crystal  case  functional  remark  result
MoOCl4* → MoOCl3* + Cl* on Mo(110) precovered with 23.2 B/nm²  1.12 nm² surface supercell  r2SCAN+rVV10//rev-vdW-DF2  this method puts whole depositions too far uphill; an adsorbed state may be short-lived  reaction energy E_rxn, non-interacting separate adsorbates -1.95 eV
loss of H from cyclo[C(C(C)(CH3))CHCHC(CH2)CHCH]* to the surface, giving cyclo[C(C(C)(CH3))CHCHC(CH)CHCH]* + H*, on Ru(10-11)  -  r2SCAN+rVV10//rev-vdW-DF2  not checked against measurements  reaction energy E_rxn, non-interacting separate adsorbates -0.17 eV
reaction Ti(CH3NCH2)(N(CH3)2)2(Cp)* → Ti(N(CH3)2)2(Cp)* + CH3NCH2* on Si-terminated C49-TiSi2(021) (axes a < c < b)  -  RPBE//rev-vdW-DF2  this method puts whole depositions too far uphill  reaction energy E_rxn, non-interacting separate adsorbates -0.28 eV
amorphous HfO2 with 6.7 OH per nm²  reaction Ru(tmm)(CO)3 → Ru(tmm)(CO)2* + CO (Ru(tmm)(CO)3 = tricarbonyl(trimethylenemethane)ruthenium) at a full inhibitor layer of (dimethylamino)trimethylsilane (bound by SiMe3(NMe2) + H* → SiC3H9* + C2H7N; 2.5 per nm²), 1.19 nm² cell  ωB97M-V//r2SCAN+rVV10  not checked against measurements; one patch of a glass that a learned potential made; the separated products may be too high  reaction energy between isolated reactants and isolated products 1.30 eV